Computed values

wurtzite-type GaN containing O at 6.25% of anion sites and charge-balancing cation vacancies at 2.08% of cation sites (stress-free, Ga47N45O3 cell) was studied in r2SCAN+rVV10 (remark: not checked against measurements), where its piezoelectric coupling coefficient k_t^2 equals 1.6 %. the gas-phase dissociation MoO2Cl2(py)⁻ → MoO2Cl2⁻ + pyridine (py: pyridine) was studied in ωB97M-V//ωB97X-D3(BJ) (remark: not checked against measurements), where its ΔE of dissociation at 0 K equals 0.31 eV. Within PBEsol on HSE06 geometries, an N vacancy (charge -3; 5.8 Å into the amorphous Si3N4 from the interface; nearest its centre are Si at 1.7 Å, Si at 1.9 Å and N at 2.5 Å) in a stack of SiO2/Si3N4 (remark: atoms' shifts narrowly missed their lab check; one small model of the interface; atoms move off their sites) is found to have a defect-induced initial-state N 1s binding-energy shift for one atom 3.4 Å from the defect center (higher-valued of 2 site types at that distance) of -0.86 eV, a defect-induced initial-state Si 2p CLS of a single atom at 3.5 Å from the centre of the defect of -0.80 eV, a defect-induced initial-state N 1s CLS of a single atom at 3.5 Å from the centre of the defect of -1.75 eV, a defect-induced initial-state Si 2p binding-energy shift for one atom 3.7 Å from the defect center (lower-valued of 2 site types at that distance) of -3.04 eV and a defect-induced initial-state Si 2p binding-energy shift for one atom 3.7 Å from the defect center (higher-valued of 2 site types at that distance) of -1.22 eV. The reaction N-H* + hexyne → N-(hexyne·H)* (hexyne = 3-hexyne) on AlN(0001) with 75% of the surface Al atoms bearing NH2 and 25% bearing NH3 (1.00 nm² cell) was studied in optB88-vdW//r2SCAN+rVV10 (remark: not checked against measurements; the polar slab has an unscreened field), where its reaction energy to the adsorbed products relative to the separated reactants (annealed surface) equals -0.42 eV. A surface Ti atom (bonded to 5 O, and to N of the adsorbate; 1.4 Å below the adsorbate-free surface's top heavy atom) beside reacted Hf(NMe2)4 (turned into C8H25HfN4 (with H from the slab, on O and Ti)) on hydroxylated (001) face of anatase-phase TiO2 bearing 4.7 terminal OH groups per square nanometer (coverage 0.78 per nm²) was studied in HSE06 ΔSCF on r2SCAN+rVV10 geometries (remark: its lab check passed, but had no case like this; the real surface's full reconstruction is left out; other products may be lower; less sure, as electrons probably drifted into a level that the hole pulls down; less sure for a transition metal in a compound), where its Ti 2p3/2 core-level shift with respect to the substrate line equals -0.47 eV. Within DD-r2SCAN, Bi on Ge's site next to a vacancy of Ge in diamond-cubic Ge [Fd-3m] (net spin 2 μB at charge -1 and 1 μB at charge -2) (remark: the spin is unsure; depends on the cell's size) is found to have a ΔQ in the one-dimensional configuration coordinate diagram (-1/-2) of 1.26 amu^½ Å and a largest atomic displacement between the -1 and -2 charge states of 0.07 Å. The hydrogen–vacancy complex (H_i–v_N) in hexagonal BN (at the measured lattice, charge -1, spin 1/2, about Cs symmetry, nucleus: B with 1 H at 1.17 Å and 2 N at 1.43 Å, 2.64 Å from the atom with the most spin) was studied in r2SCAN on HSE06 geometries, where its e²qQ/h for ¹¹B equals 4.79 MHz and its local spin population from Voronoi analysis equals 0.024 electrons. Within RPBE//r2SCAN+rVV10, hydroxylated β-Ga2O3(010), with 5.8 terminal OH and 5.8 bridging OH per nm², after adsorbing 4.4 HCl per nm² (1.37 nm² cell) is found to have a vacuum-level shift ΔE_vac from the unmodified surface, with the slab-interior potential as reference of 1.16 eV. the gas-phase reaction GaCl3(NH3) → GaCl3 + NH3 was studied in a collision-limit estimate on ωB97M(2)//PBE0-D3(BJ) (remark: not checked against measurements), where its upper limit of log10 k∞ (k∞ in s⁻¹) at 200 °C equals 3.0, its upper limit of log10 k∞ (k∞ in s⁻¹) at 300 °C equals 5.5 and its upper limit of log10 k∞ (k∞ in s⁻¹) at 400 °C equals 7.2. The reaction Ru(tmm)(CO)3 → Ru(tmm)(CO)2* + CO (Ru(tmm)(CO)3 = tricarbonyl(trimethylenemethane)ruthenium) on α-cristobalite SiO2(101) surface with 4.9 Cl atoms per nm² (1.63 nm² cell, gas at 10 Pa) was studied in transition-state theory on ωB97M-V//r2SCAN+rVV10 (remark: r2SCAN+rVV10 missed its lab check on sticking probabilities), where its Arrhenius E_a of the reaction from the adsorbed state at 250 °C equals 1.64 eV, its decadic logarithm of the rate coefficient in s⁻¹ for reaction out of the adsorbed state at 250 °C equals -1.6, its log10(k_−1/s⁻¹) for the reverse step at 250 °C equals 9.7 and its log10 of the fraction of impinging molecules that react at 250 °C equals -14.7. Within LAK on r2SCAN geometries, an O atom (bonded to 1 In, 1 Ga and 2 Zn; 3.02 Å from the defect) at an O vacancy (charge 0; the missing O was bonded to 1 In and 3 Zn; nearest metals Zn at 1.7 Å, Zn at 1.9 Å, In at 2.0 Å, Zn at 2.5 Å and Ga at 3.5 Å) in amorphous InGaZnO4 (remark: such values missed their lab check; a learned potential made the glass; it may ionize in a larger cell; the sign means little, as η is near 1) is found to have a NQCC C_Q for ¹⁷O of -3.40 MHz. Gallium substituting for germanium (GaGe) in alpha-GeTe was studied in r2SCAN+rVV10 with HSE06 band edges (remark: this method missed its lab check), where its q_max (stable charge states) equals 0.00 e and its lowest value of q among the stable charge states equals -1 e. A C atom (bonded to H, 2 C and Ir; C-C 1.42 to 1.43 Å, C-Ir 2.27 Å; one of 2 alike) of gaseous (1,3-cyclohexadiene)(methylcyclopentadienyl)iridium (Ir(MeCp)(chd)) (isolated molecule) was studied in r2SCAN+rVV10, where its interatomic distance between bonded C and H atoms equals 1.08 Å. zinc blende Al0.67Sc0.33N with Ti on 2.08% of the cation sites and C on 2.08% of the anion sites (stress-free, one quasi-random Al31Sc16TiCN47 cell) was studied in HSE06 on r2SCAN+rVV10 geometries (remark: not checked against measurements), where its energy relative to the wurtzite-type (B4) structure equals 110.6 meV per formula unit. Within ωB97M-V//ωB97X-D3(BJ), the gas-phase dissociation PtMe⁻ → Pt⁻ + CH3 (remark: not checked against measurements; unsure, as CCSD(T) disagrees; includes a large, rough spin-orbit shift) is found to have a ΔE of dissociation at 0 K of 2.41 eV. Within B3LYP-D4/C-PCM, the second intermediate in the aqueous cleavage of the Si-N bond of Si(OH)3-NH2 (a cluster model of silicon nitride) by water (helped by NH4⁺) (3 further explicit waters, etchant at 1 mol/L, associative path; at this point: adduct) is found to have a d(Si–N) for the bond to the leaving group of 1.982 Å. Within DFT-HSE06, an O atom (bonded to 1 Si at 1.62 Å and 2 Zr at 2.18 to 2.23 Å; 0.6 Å into the amorphous SiO2 from the interface) in a stack of amorphous ZrO2 film on amorphous SiO2 (remark: one small model of the interface) is found to have a ground-state O partial charge from intrinsic atomic orbitals of -0.87 e. Within transition-state theory on r2SCAN+rVV10, (cyclopentadienyl)tris(dimethylamido)hafnium adsorbed on a full inhibitor layer of 2,2,6,6-tetramethyl-3,5-heptanedione (enol) (bound by Hthd → C11H19O2* + ½ H2; 1.9 per nm²), less one molecule per cell, on bare Ru(0001) (1.57 nm² cell, gas at 10 Pa) (remark: not checked against measurements; with estimated vibrations) is found to have a log₁₀ of the equilibrium fractional surface coverage of the undissociated molecule at 250 °C, reactions excluded of 0.0. interstitial H in amorphous In-Ga-Zn oxide (In:Ga:Zn = 2:1:1) (171-atom sample no. 6) was studied in DD-PBE0 + transition-state theory with r2SCAN prefactors (remark: a learned potential made the glass; the activation energy is too high, to judge by measurements), where its Arrhenius activation energy of the defect diffusivity (q = +1, 100–400 °C) equals 1.20 eV and its log10 D_0 (cm²/s), q = +1, 100–400 °C equals -1.3. Within r2SCAN on HSE06 geometries, the oxygen–oxygen complex (O_i–O_i) in alpha-Al2O3 [R-3c, rhombohedral] (charge -1, spin 1/2, about C1 symmetry, nucleus: O with 4 Al at 1.81 to 2.03 Å, 4.05 Å from the atom with the most spin) (remark: this charge is never the stable one) is found to have a ¹⁷O NQCC of 1.83 MHz and a local spin population from Voronoi analysis of 0.040 electrons. Within ωB97M-V/SMD//B3LYP-D4, aqueous-phase scission of the indium–antimony bond in In(OH)2(H2O)-SbH2 (a molecular model for InSb) by HCl (3 further explicit waters, etchant at 1 mol/L, its parts already together, a path on which the metal first binds the new group) (remark: this method missed its lab check; includes the metal's uptake of water; the metal may hold too few waters) is found to have a G(reactant complex) − G(separated reactants) at 25 °C of -52.9 kJ mol⁻¹, a relative Gibbs energy of TS1 (In-Cl formation, 25 °C, separated reactants taken as zero) of -40.7 kJ mol⁻¹, a ΔG(INT1) at 25 °C relative to separated reactants (scissile bond intact, incoming non-water ligand coordinated to the metal) of -76.6 kJ mol⁻¹, a free energy at 25 °C of the second activated complex (3 hydrogen transfers) relative to the sum of the individual reactant free energies of 56.8 kJ mol⁻¹, a G_rel of intermediate 2 after coordination of a new non-water ligand to the metal and before bond cleavage (25 °C, reference: separated reactants) of 1.7 kJ mol⁻¹ and a ΔG(separated reactants → product complex) at 25 °C of -12.9 kJ mol⁻¹. Within ωB97X-D3(BJ), the gas-phase reaction RuO4 + SiCl(OSiH3)3 → RuO3(OSi(OSiH3)3)Cl (second reactant: a molecular model of a chloride; surface modeled: silica) is found to have a Ru partial charge in the first reactant (Hirshfeld scheme) of 1.07 e, a separation between the Si and Cl atoms of the second reactant's reacting bond of 2.06 Å, a Mayer's bond order for the reacting silicon-chlorine bond in the second-listed reactant of 1.12 and a reaction-site Si charge in the second reactant from Hirshfeld population analysis of 0.57 e. Within binary-encounter-Bethe (BEB) theory on Hartree-Fock orbitals with an ωB97M-V threshold, gaseous SiF3(OAc) (name: (acetato)trifluorosilane) (remark: not checked against measurements) is found to have a total electron impact ionisation cross-section at 100 eV of 10.9 Å², a total electron impact ionisation cross-section at 200 eV of 9.81 Å², a total electron impact ionisation cross-section at 500 eV of 6.35 Å² and a total electron impact ionisation cross-section at 1000 eV of 4.00 Å². Within DFT-HSE06, a silicon dangling bond with three oxygen back bonds near the interface between SiO2 and Si(001) (model 2) (2.6 Å into the amorphous SiO2 from interface 1) (remark: one site in one model; shallow levels aren't counted; its depth differs with its charge) is found to have a charge state of lowest formation energy with E_F at the silicon valence band edge of 1 e and a thermodynamically stable charge state for E_F at the Si CBM of 0.00 e.